{"compound": "C dangling bond with three Si neighbors and an added F atom near the polar 4H-SiC/SiO2 interface in model 3", "system": "0.9 Å from the SiO2/4H-SiC(000-1) C-face interface (interface 2), on the 4H-SiC side", "method": "HSE06", "remark": "one site in one model; a metastable level; a lower structure may be missing; a nearby site is lower; a lower state of another sort isn't counted; includes a wider rearrangement of the stack; this method missed its lab check", "-1/-2 trap level above the valence band edge of 4H-SiC [eV]": 2.55}